First-principles data

| compound | space group | system | theory | result |
|---|---|---|---|---|
| TaTiW₄ | C2/m, #12 | uniaxial strain ∥ [010]: +1.6% | DFT-PBEsol | density of states N(E) averaged over approximately EF ± 0.2 eV 0.685 states/eV per atom; energy relative to the unstrained structure 3.814 meV atom⁻¹; uniaxial tensile stress (negative in compression) 4.745 GPa |
| Cu₃Bi | P6₃/mmc, #194 | - | SG4 | density of states N(E) averaged over approximately EF ± 0.2 eV 0.301 states/eV per atom |